Calculated properties

WTiO4 (space group Cmmm), uniaxially strained by -3% along [100], zero transverse strain by PET-OMAD-S (machine-learned potential) => total energy per atom referenced to zero strain 18.68 meV/atom, applied uniaxial stress (σ > 0 for tension) -19.53 GPa
InAlAsN (space group Pmm2), under biaxial strain of +1.5% in the (001) plane by PBE+D3 (remark: doubtful: the k-mesh, or the interpolation on it, may be too coarse) => electronic DOS in a window of about ±0.2 eV centered on the Fermi energy 0.269 states/eV per atom
CaAl2SnO6 (space group R-3), at 3 GPa by PBEsol => theoretical lowest direct bandgap 4.312 eV
rock-salt titanium monoxide by PBEsol => ΔEf -2.48 eV atom⁻¹; vs lab value: formation enthalpy -519.7 kJ/mol (cubic, 298 K)
W3SiC4 (space group P-43m) by PBE+SOC => theoretical VBM–CBM gap 0.00 eV
RbKNb2O6 (space group P4/mmm) by LDA (remark: doubtful) => direction-averaged hole mass mh (harmonic mean) 1.427 m_e
HgTe5 (space group Pmna) by LDA (remark: doubtful) => electronic DOS in a window of about ±0.4 eV centered on the Fermi energy 0.486 states/eV per atom
Sc2SeTe2, 2D form by PBE => average nearest-neighbor distance 2.801 angstrom, thickness between the outermost atoms 6.711 angstrom, a 4.071 angstrom, average nearest-neighbor distance at the 6-coordinate Sc site 2.899 angstrom